{"formula": "bcc Mo Σ5 (210)[001] symmetrical tilt grain boundary with V impurity", "case": "one solute atom per 0.89 nm²", "xc": "DFT-r2SCAN", "remark": "not checked against measurements; the fracture surfaces are metastable", "solute energy at the most stable free-surface site on either side of the fracture, relative to substitutional solution in bulk Mo (negative = segregates) [eV]": -0.09}